Simulation summary

Compound  Case  Method  Remark  Stable charge with the Fermi level at the VBM of GaAs [e]  Stable charge with the Fermi level at the CBM of GaAs [e]
V_As–H complex near the interface of Al2O3 with Ga-terminated GaAs(001)  1.7 Å into GaAs from interface 1 (cation-terminated top (001) face of GaAs, in contact with Al2O3)  HISS  one site in one model; shallow levels aren't counted; the passivant doesn't stay bonded at the defect; includes a wider rearrangement of the stack; its depth differs with its charge  2  0.00